Calculated properties

Crystal & Space group & System & Theory & Remark & Result \\
\hline
Ge(111), with one Cl on each top Ge atom & - & etch step (*Ge)3GeCl + F(g) → (*Ge)2GeClF + *Ge• (F• breaking the Ge-Ge back bond), 1.25 nm² cell & r2SCAN+rVV10 & - & change in supercell dipole along the outward surface normal, from the pre-reaction surface to the post-reaction surface free of gaseous products -0.03 e Å \\
NbN & P-6m2 & Sc migration by the vacancy mechanism, on Nb's site, paired with a vacancy of Nb, rich limits set by the pure elements or spontaneous vacancies, ignoring other compounds & PBEsol on r2SCAN geometries & the same calculation in r2SCAN missed its lab check; diffusion in real samples may be far faster & Nb-rich activation energy for diffusion via equilibrium vacancies 6.36 eV; N-rich activation energy for diffusion via equilibrium vacancies 3.69 eV \\
Si & - & Pt_{Si}-C_{Si} associate, minimum-energy configuration at every charge state & DD-r2SCAN & - & V_rel (q = 0) -27.7 Å3; dE_f/dε for biaxial strain in the (001) plane, tension positive, q = 0 217 meV/%; rate of change of the formation energy with uniaxial-stress tensile strain along [110], q = 0, lowest value over orientations 35 meV/%; strain derivative of the defect formation energy for uniaxial stress along [110] (tensile strain positive), charge state 0, maximum over defect orientations 168 meV/% \\
GaP & - & Pt_{Ga} center, μ_tot(q = +1) = 2 μB, μ_tot(q = 0) = 3 μB & DFT (r2SCAN) & the spin is unsure & configuration coordinate displacement ΔQ for the +1/0 transition 1.41 amu^½ Å; maximum ionic displacement between the +1 and 0 charge states 0.07 angstrom \\
wurtzite GaN & P63mc & B on Ga's site next to Fe on Ga's site, charge +1, spin 3, about C1 symmetry, nucleus: Ga with 4 N at 1.93 to 1.95 Å, 5.5 Å from the atom with the most spin & DD-PBE0 on HSE06 geometries & a state with opposed spins is lower; not HSE06's ground state & ⁶⁹Ga quadrupole coupling constant 12.7 MHz; spin density integrated over the atom's Voronoi cell -0.004 electrons \\
amorphous multicomponent oxide with In, Ga and Zn cations in a mole ratio of 2:1:3 & - & O atom (bonded to 1 In and 3 Zn; 3.69 Å from the defect) at interstitial H (charge -1; as a hydroxyl; nearest metals Zn at 2.5 Å, Zn at 2.6 Å, In at 2.8 Å, Ga at 3.0 Å and In at 3.2 Å) & HSE06 on r2SCAN geometries & such values missed their lab check; a learned potential made the glass; it may ionize in a larger cell; metals trap two of the electrons, and in HSE06 such forms are almost never as stable as charge +1; includes a lasting rearrangement of the glass & ¹⁷O quadrupolar coupling constant C_Q -2.03 MHz \\
bilayer of H-MoSeTe (Se-Mo-Te from the bottom) on H-MoSeTe (Te-Mo-Se from the bottom) in AbA BcB stacking & - & atomic planes listed from the bottom, A/B/C for anions and a/b/c for cations & rev-vdW-DF2 & not checked against measurements; sensitive to the choice of valence shells & interlayer distance between facing atomic planes 3.062 angstrom \\
CH3OH adsorbed on Ru(0001) precovered with 1.3 dmpd per nm² & - & 1.59 nm² cell, dmpd: 2,4-dimethylpentadienyl & r2SCAN+rVV10//rev-vdW-DF2 & the same calculation in rev-vdW-DF2 missed its lab check on clean surfaces; the clean surface's cell may differ in width & weakening of adsorption relative to the clean surface (positive if weaker) 0.12 eV \\
Al(C2H5)2Cl* on Al/Ir-terminated IrAl(110) & - & - & rev-vdW-DF2 & this method missed its lab check on binding energies & harmonic free energy of adsorption at 10 Pa and 300 °C -0.36 eV; harmonic free energy of adsorption at 10 Pa and 400 °C -0.07 eV \\
the reaction Ni(Me-amd)2* → Ni(CH3NC(CH3)NCH2)(Me-amd)* + H* on Al/Ni-terminated NiAl(110) precovered with 2.4 Me-amd per nm² & - & 1.64 nm² cell, Me-amd: N,N'-dimethylacetamidinate & rev-vdW-DF2 & this method missed its lab check on clean surfaces' barriers; an adsorbed state may be short-lived & activation energy (Ea) relative to the adsorbed reactant state 1.20 eV \\
Cu(CH3N(CH3)CH2C(CH3)O) adsorbed on Al/Cu-terminated θ-CuAl2(101) & - & - & RPBE//rev-vdW-DF2 & the same calculation in rev-vdW-DF2 missed its lab check & formation energy referenced to solid Cu and gas-phase CH4, H2O, NH3 and H2 6.00 eV \\
short-circuited Mo(110)/wurtzite Al0.67Sc0.33N(0001)/Mo(110) capacitor & - & 8 cation planes thick, ordered alloy with zigzag chains of the rarer cation, bcc Mo strained to fit the film, single domain, with In in place of all the outermost cations at its top interface, polarized away from the top interface & RPBE on r2SCAN+rVV10 geometries & not checked against measurements; an interface reacted & change in electron barrier height at the top interface relative to the stoichiometric interface 0.37 eV \\
SrF2 (111) surface & - & reaction Sr* + 2 F* + 2 HBr(g) → Sr vacancy + SrBr2(g) + 2 HF(g) at a top Sr atom (originally bonded to 7 F), surface area of 1.29 nm² per cell & RPBE//r2SCAN+rVV10 & r2SCAN+rVV10 missed its lab check on which materials etch & overall reaction energy per atom removed 4.41 eV \\
ClF3 adsorbed on the clean Cu2O(111) surface & - & coverage 0.81 per nm², reacted: split into Cl (on Cu) and 3 × F (on Cu), 3 Cl-F bonds opened & r2SCAN+rVV10 & the gap nearly closes, so it's sensitive to the cell and method; distant slab atoms move, so it may depend on the cell's size; the surface is metastable, as it has a lower form & Σq_Bader over the original adsorbate atoms -2.65 e; adsorption-induced vacuum level shift 1.07 eV; magnitude of the net Hirshfeld spin moment on the adsorbate 0.03 μ_B \\
N_O defect near the Al2O3-on-Al0.25Ga0.75N(0001) interface & - & Al2O3/Al0.25Ga0.75N interface #2 (N-polar, (000-1)), 2.9 Å on the amorphous Al2O3 side, bonded to 3 Al & TASK & one site in one model; the same calculation in HSE06 missed its lab check & 0/-1 CTL relative to the Al0.25Ga0.75N VBM 1.33 eV \\
thermally activated ALD of Ir on the (100) face of iridium by dosing Ir(EtCp)(1,5-COD), then O3 and finally H2 in each cycle & - & doses: 10 Pa for 2 s then 100 Pa for 10 s then 100 Pa for 10 s, with 5 s purges, cod: 1,5-cyclooctadiene & a mean-field microkinetic model on rev-vdW-DF2 (worse than guessing on published processes) & this model missed its lab check; the model has no sink for the precursor's carbon, so any that stays limits growth; etching; that may be false, as this functional puts deposition too far uphill; the outcome rests on a by-product's vapour pressure, which is very unsure; etching may be this functional's error & net number of Ir atoms deposited per unit area per cycle at 400 °C -5.5 atoms/nm² \\
free-standing (-111) slab of monoclinic (P21/c) ZrO2 with 6 cation layers & - & with 2 H2O taken up on each face, doped with 2 N for O and 1 O vacancy per 44 Å² cell, dopants in the middle layers & r2SCAN+rVV10 & not checked against measurements; sensitive to the arrangement of H; the k-mesh can miss a band edge & ionisation energy on the higher-vacuum-level side 6.54 eV; IP (surface with the lower vacuum level) 6.31 eV; EEA on the high-vacuum-level side of the film 3.18 eV; EEA on the low-vacuum-level side of the slab 2.95 eV; calculated bandgap energy (counting any surface states) 3.4 eV \\
single Ga atom adsorbed on monolayer 1T-PtSe2 & - & - & HSE06+D3(BJ)//r2SCAN+rVV10 & the same calculation in r2SCAN+rVV10 missed its lab check on metal adatoms; D3's coefficients switch near this geometry; may depend on the cell and k-mesh & ΔE_ads from the free atom (negative = exothermic) -1.791 eV \\
hydroxylated anatase TiO2(001), with 4.7 terminal OH per nm² & - & surface Ti atom (bonded to 5 O, and to F of the adsorbate; 1.6 Å below the adsorbate-free surface's top heavy atom; one of 2 alike) beside reacted XeF2 (split into Xe (with no bond to the surface) and 2 × F (on Ti)), coverage 0.78 per nm² & r2SCAN+rVV10 & the real surface's full reconstruction is left out; other products may be lower & distance from Ti to its nearest bonded O neighbour 1.76 angstrom; largest bonded Ti–O distance 2.39 angstrom; bond length between surface Ti and adsorbate F 1.80 angstrom \\
TS2 of Ga-Sb bond cleavage in the GaSb model cluster GaCl2(H2O)-SbH2 under aqueous acid hydrolysis with H3O⁺ & - & 3 further explicit waters, etchant at 1 mol/L, hydrolysis; at this point: Ga-Sb breaks & ωB97M-V/SMD//B3LYP-D4 & the vibrations don't confirm a saddle & Wiberg bond index (WBI) for the Ga-Sb bond to the departing group 0.19; central Ga atomic charge (IAO) 1.01 e; partial charge on the leaving antimony from intrinsic atomic orbital analysis 0.41 e \\
the gas-phase dissociative ionization e⁻ + Pt(vtms)(CO)2 → Pt(CO)2⁺ + SiMe3(vinyl) + 2 e⁻ & - & vtms: vinyltrimethylsilane & r2SCAN-D4//ωB97X-D3(BJ) & not checked against measurements & thermodynamic threshold (T = 0 K) 10.73 eV \\
three-N-backbonded Ga dangling bond plus OH near the interface between SiO2 and the polar faces of GaN & - & distance from interface 1 0.6 Å, within GaN, (0001) Ga-face in contact with SiO2 & HISS & one site in one model; a lower structure may be missing; the passivant also bonds to other atoms; its depth differs with its charge; the same calculation in HSE06 missed its lab check & +2/0 CTL relative to the GaN VBM 0.35 eV \\
C & Fd-3m & Cl on C's site, net spin 2 μB at charge -1 and 1 μB at charge -2 & hybrid DFT (HSE06) & - & configuration coordinate displacement ΔQ for the -1/-2 transition 0.53 amu^½ Å; maximum ionic displacement between the -1 and -2 charge states 0.07 angstrom \\
ZnTe & - & V_{Te} center, μ_tot(q = +2) = 0 μB, μ_tot(q = +1) = 1 μB & HISS & one charge is never the lowest (negative U); one vibration describes it poorly; from an extrapolated curve; such barriers missed their lab check, and real ones can be far lower & classical hole capture barrier at charge +1 from the configuration coordinate diagram 0.16 eV \\